Computed values

- interstitial H in amorphous In-Ga-Mg oxide (In:Ga:Mg = 1:1:1), mean over O sites bonded to 3 In + 1 Mg: r2SCAN meta-GGA (remark: a learned potential made the glass; not checked against measurements) energy relative to the mean O site, charge state +1 -0.06 eV
- a-In-Ti-O (In:Ti = 5:1) containing an H_i defect, mean over O[1In+2Ti] environments: r2SCAN meta-GGA (remark: a learned potential made the glass; not checked against measurements) energy relative to the mean O site, charge state +1 0.19 eV